Simulation summary

formula, theory, calculated band gap [eV]
melilite-type Ba2CuGe2O7, HSE, 3.6